Simulation summary

Task: estimate the LAK on r2SCAN geometries result for an O atom (bonded to 4 Zn; 2.91 Å from the defect) at an O vacancy (charge +2; the missing O was bonded to 2 In, 1 Ga and 1 Zn; nearest metals Zn at 2.0 Å, In at 2.4 Å, Ga at 2.6 Å, In at 2.8 Å and Zn at 3.2 Å) in a-InGaZnO₄ cooled at a rate of 3 × 10¹² K/s (remark: such values missed their lab check; a learned potential made the glass).
Answer: NQCC C_Q for ¹⁷O 1.47 MHz

Task: estimate the r2SCAN molecular dynamics result for one impact of a neutral 15 eV He atom on clean (100) surface of tungsten (normally incident, aimed 0.81 Å from a top-layer W atom and 1.67 Å from one 1.5 Å deep, substrate temperature 0 K, depths relative to the highest substrate atom, negative above it) (remark: one trajectory, not a mean).
Answer: ΔPE at 76.4 fs 0.51 eV

Task: estimate the r2SCAN+rVV10 result for ZrO₂ (polar orthorhombic, No. 29) doped with Y and Nb on 6.25% and 6.25% of the cation sites respectively ((001) layer under equibiaxial strain of 0%, one Zr₂₈Y₂Nb₂O₆₄ special quasi-random cell, domain-wall-free switching with interchange of spacer and polar sublayers) (remark: this method missed its lab check; real films switch at far lower fields).
Answer: theoretical intrinsic coercivity from the steepest slope of the polarization-reversal path, forward 8.1 MV/cm and E_c,int from the path's maximum slope, backward direction 9.1 MV/cm

Task: estimate the BEEF-vdW on rev-vdW-DF2 geometries result for an ordered monolayer of the carboxylic acid C13H10O2 (R-COOH → RCOO* + ½ H2, R = biphenyl-4-yl) on bare Cu(111) (5.21 molecules per nm², 2 per cell) (remark: not checked against measurements).
Answer: ΔE_rxn per molecule (vs uncoated surface + gas, negative if favourable) -0.44 eV and WF of the uncoated surface 4.99 eV

Q: What does a collision-limit estimate on r2SCAN-D4//PBE0-D3(BJ) give for the gas-phase reaction Mg(OMe)2 → Mg(OMe) + OMe (remark: not checked against measurements)?
A: The log10(k∞,max/s⁻¹) at 200 °C is -21.8, the log10(k∞,max/s⁻¹) at 300 °C is -14.8 and the log10(k∞,max/s⁻¹) at 400 °C is -9.9.

Task: estimate the HSE06 ΔSCF on r2SCAN+rVV10 geometries result for a C atom (bonded to 2 H, C and N; one of 3 alike) of intact adsorbed NEt3 on SiO₂ (amorphous, dried, strained and exposed Si, free OH: 1.4/nm²) (coverage = 0.69/nm2) (remark: not checked against measurements; one small patch, and a learned potential made the glass; the surface is metastable, as it has a lower form).
Answer: core-level C 1s binding-energy shift (relative to C bonded to 2 H, N and C in gaseous NEt3) 1.07 eV

Q: What does r2SCAN ΔSCF on r2SCAN+rVV10 geometries give for an N atom (bonded to 2 H and C, and to Hf of the surface) of intact adsorbed aniline on amorphous HfO₂ with 6.7 F atoms/nm² (coverage = 0.84/nm2) (remark: its lab check passed, but had no case like this; one small patch, and a learned potential made the glass; the surface is metastable, as it has a lower form)?
A: The N 1s binding energy (referenced to the vacuum level of the adsorbate-free surface, calibrated to one measured line) is 406.58 eV.

Task: estimate the DD-PBE0 on r2SCAN geometries result for an interstitial Mo atom in organosilicate glass (SiCOH) with a single methyl group per Si (energetically preferred site of each cell, arithmetic mean over cells) (remark: not checked against measurements; the glass is a bond-switching model).
Answer: (2+/1+) thermodynamic transition level above the valence band edge 4.15 eV and (1+/0) thermodynamic transition level above the valence band edge 5.32 eV

Q: What does ωB97M-V//ωB97X-D3(BJ) give for gaseous Rh(CO)(PMe3)⁺ (singlet, cation of: carbonyl(trimethylphosphine)rhodium)?
A: The E_el(S = 1) − E_el(S = 0) is 0.45 eV.

Q: What does r2SCAN give for a Ga atom (bonded to 4 O; 3.29 Å from the defect) at interstitial H (charge -1; as H on metal; nearest metals Zn at 1.9 Å, In at 2.0 Å, In at 2.2 Å, Zn at 3.2 Å and Ga at 3.3 Å) in amorphous mixed oxide of indium, gallium and zinc in the atomic proportions 5:1:6 (remark: not checked against measurements; a learned potential made the glass; usually not the lowest form at this charge; without the cell's charged background, about 0.2 eV higher per unit of positive charge; with the core hole its sign may differ)?
A: The Ga 1s XPS binding energy shift (initial-state approximation) referenced to the mean of all Ga sites in the defect-free film is 0.01 eV and the initial-state Ga 1s core-level binding energy shift relative to the same atom in the defect-free structure is -0.20 eV.

Task: estimate the r2SCAN+rVV10 result for an adatom of Zr on free-standing monolayer 1T-ZrSe2 (remark: depends on the cell's size; not checked against measurements).
Answer: binding energy of the free neutral atom to the sheet (positive if bound) 5.27 eV

Q: What does PBEsol give for barium-doped tetragonal HfO₂ (space group P42/nmc) with Ba on 6.25% of its cation sites and compensating vacancies on 3.12% of its O sites (fully relaxed, single Hf₃₀Ba₂O₆₂ SQS) (remark: the same calculation in r2SCAN+rVV10 missed its lab check; the tetragonal cell is distorted, and is tetragonal only on average)?
A: The tr(ε^S)/3 (static, relative) is 28.0, the lowest eigenvalue of the clamped static dielectric tensor is 23.9, the second-largest principal static permittivity at constant strain is 28.0 and the greatest principal value of the static relative permittivity tensor at zero strain change is 32.0.

Q: What does r2SCAN give for the V_Zr–Cl complex in zirconium(III) nitride (space group No. 225) (Cl with 6 N and 4 Zr neighbors) (remark: rough, from a coarse k-mesh)?
A: The V_rel is 7.9 Å³.

Task: estimate the r2SCAN result for Cl_i in a-In-Ga-Zn-O (In:Ga:Zn = 10:1:1) (at a site where it rests at charge -1 as a chloride ion, with Cl bonded to Ga at 2.30 Å, In at 2.79 Å, In at 2.90 Å, In at 2.93 Å, Fermi level at the conduction band minimum, against ½Cl2) (remark: a learned potential made the glass; not checked against measurements; one site in one model; includes a lasting rearrangement of the glass).
Answer: E^f (q = -1) -0.57 eV

Task: estimate the rev-vdW-DF2 result for CH₂N/HfN(100) with mixed Hf/N termination (remark: the program warned about an electronic state).
Answer: net Bader charge of the adsorbate -0.67 e, adsorbate-induced work function change, one adsorbate per 1.03 nm² 0.06 eV and highest harmonic vibrational frequency of the adsorbate 2820 cm-1

Task: estimate the LDA result for wurtzite AlN with Zr on 6.25% of the cation sites and compensating vacancies on 2.08% of the cation sites ((0001) film at -2% biaxial strain, one quasi-random Al44Zr3N48 cell) (remark: not checked against measurements).
Answer: κ_⊥ (static, perpendicular to c, fixed strain) 8.48 and static dielectric tensor component ε_33 at fixed strain 12.28

Task: estimate the optB88-vdW on rev-vdW-DF2 geometries result for an ordered monolayer of the phosphonic acid C18H39O3P (R-PO(OH)2 → RPO3H* + H*, R = octadecyl, H* on a surface anion) on bare (111)-oriented Cu₂O surface (coverage 4.84 molecules nm⁻², 3 per surface cell) (remark: not checked against measurements; a non-stoichiometric surface may be more stable; not every molecule is bonded to the surface; protons moved, so the layer isn't quite the equation's product; includes a rearrangement of the surface).
Answer: ΔE_rxn per molecule (vs uncoated surface + gas, negative if favourable) -4.14 eV

Task: estimate the r2SCAN+rVV10 result for a free-standing (100) film of 4 cation layers cut from body-centred tetragonal (P42/mnm) AlN (orientation given in the axes of a 5.3 × 5.3 × 3.1 Å cell, both faces clean) (remark: not checked against measurements; the k-mesh can miss a band edge).
Answer: mean electron affinity χ of the two faces, referenced to the bulk conduction band minimum 1.67 eV

Task: estimate the rev-vdW-DF2 result for C2H4 adsorbed on Al-terminated Al3Ti(110) (remark: this method missed its lab check on binding energies).
Answer: G_ads (harmonic), 10 Pa, 200 °C 0.73 eV, G_ads (harmonic), 10 Pa, 300 °C 0.99 eV and G_ads (harmonic), 10 Pa, 400 °C 1.24 eV

Task: estimate the optB88-vdW//rev-vdW-DF2 result for the decomposition of adsorbed cyclo[CH(SiH)CHCHCHCH] to adsorbed cyclo[CH(Si)CHCHCHCH] and adsorbed H on Si-terminated PtSi(011) (cell axes b < a < c) (remark: not checked against measurements).
Answer: ΔE_rxn (species adsorbed separately) -0.14 eV

Q: What does LAK on r2SCAN geometries give for a Zn atom (bonded to 4 O; 3.47 Å from the defect) at interstitial H (charge +1; as a hydroxyl; nearest metals Zn at 2.4 Å, Zn at 2.4 Å, Zn at 2.4 Å, Zn at 2.5 Å and Zn at 2.5 Å) in amorphous ternary oxide containing indium and zinc in a mole ratio of 1 to 5 (remark: such values missed their lab check; a learned potential made the glass)?
A: The ⁶⁷Zn C_Q is -17.3 MHz.

Task: estimate the r2SCAN with HSE06 band edges + a hydrogenic model with r2SCAN's band mass result for Ge on In's site in wurtzite InN (space group P63mc) (with chemical potentials relative to the elements of -0.1 eV for Ge and 0 eV for In) (remark: an unsure finite-size correction; not checked against measurements).
Answer: formation energy (charge 0, Fermi level at VBM) -1.03 eV

Task: estimate the HSE06 on r2SCAN geometries result for a Ga atom (bonded to 4 O at 1.77 to 1.95 Å) in amorphous mixed oxide of indium, gallium and zinc in the atomic proportions 5:1:3 (non-defective cell, melt-quench realization 1) (remark: such values missed their lab check; a learned potential made the glass).
Answer: NQCC C_Q for Ga-71 23.2 MHz

Task: estimate the rev-vdW-DF2 result for the band of the antisymmetric deformation of SiH3 bonded to Si (2 modes per cell) at the reacting site after the step SiH4(g) → SiH3* + H* (at an atom of a step's edge and the lower terrace's nearest (bare Si and bare C); with very narrow terraces) on otherwise H-covered 4H-SiC(000-1) with bilayer steps (2.6 nm² supercell) (remark: the product may have lower forms).
Answer: intensity-weighted mean harmonic frequency 912 cm-1

Q: What does ωB97M-V/SMD//B3LYP-D4 with no outer waters give for the aqueous conversion of [MoO2(C2H3O3)(OH)(H2O)] (distorted octahedral, singlet, ligand bound by 1 alcohol OH and 1 carboxyl O, protonated at coordinated alcohol O) to [MoO2(C2H2O3)(H2O)2] (octahedral, singlet, ligand bound by 1 alcohol O and 1 carboxyl O) (balanced by liquid water; ligand, in any protonation state: glycolate) (remark: not checked against measurements)?
A: The standard-state Gibbs free energy change (25 °C) is 9.2 kJ/mol.

Q: What does RPBE ΔSCF on r2SCAN+rVV10 geometries give for a C atom (in C4O4W; bonded to O and W; one of 2 alike) of the adsorbed product of the step W(CO)5* → W(CO)4* + CO* (earlier: W(CO)6 dissociates at its bond to CO) on bare Ru(0001) (coverage 0.99 per nm²) (remark: its lab check passed, but had no case like this; the product may have lower forms)?
A: The C 1s BE (vs. E_F, one-point calibration to experiment) is 285.56 eV.

Q: What does RPBE on r2SCAN geometries give for the recoil ejection of Ge from the surface of p(2×2)-reconstructed clean Ge(100) with buckled dimers (kick along the outward normal to the Ge atom, which has 4 Ge-Ge bonds to the surface and lies 1.62 Å below the highest atom, 1.28 nm² cell at 0 K) (remark: the same calculation in r2SCAN missed its lab check on differences between elements' cohesive energies)?
A: The vertical dissociation energy for removing a neutral germanium atom at fixed geometry is 5.50 eV.

Q: What does rev-vdW-DF2 give for the reaction MoCp2* + H* → Mo(Cp)* + CpH* on Mo/Si-terminated tetragonal MoSi2(110) (remark: this method puts whole depositions too far uphill)?
A: The ΔE_rxn (species adsorbed separately) is -0.34 eV.

Q: What does r2SCAN ΔSCF on HSE06 geometries give for an O atom (bonded to 4 Hf at 2.12 to 2.63 Å; 2.6 Å from the defect's centre; 2.6 Å into the monoclinic HfO2 from the interface) at an O vacancy (charge -1; spin moment 1 μB; 1.5 Å into the monoclinic HfO2 from the interface) in a stack of monoclinic HfO2(001) on amorphous SiO2 (remark: atoms' shifts narrowly missed their lab check; one small model of the interface; the mean of any spin-split line)?
A: The O 1s core-level shift relative to the mean binding energy inside the defect-free monoclinic HfO₂ is -0.07 eV.

Q: What does PBE0-D3(BJ)//ωB97X-D3(BJ) give for the gas-phase ligand-exchange reaction ZrCl₄ + Zn(C₂H₅)₂ → Zr(C₂H₅)Cl₃ + Zn(C₂H₅)Cl (remark: not checked against measurements; the saddle lies below the separated products)?
A: The Δ‡H at 298 K (singlet PES, referenced to separated reactants) is -20.4 kJ/mol.

Q: What does HSE06 give for a threefold-coordinated Si atom with one dangling bond and three O neighbours, near the interface between SiO₂ and Si₀.₇₅Ge₀.₂₅(110) strained to the Si lattice (in the amorphous SiO₂, 4.3 Å away from interface 2) (remark: one site in one model; this method missed its lab check)?
A: The isotropic hyperfine coupling constant A_iso of the 29Si nucleus with the most spin density, charge state 0 is -1178.8 MHz.

Task: estimate the PW6B95-D3(BJ)//ωB97X-D3(BJ) result for the encounter complex in the gas-phase protolytic reaction of TaCl₅ with H₂O₂ yielding Ta(OOH)Cl₄ and HCl (singlet spin state) (remark: not checked against measurements).
Answer: enthalpy relative to the separated reactants at 298 K -63.7 kJ/mol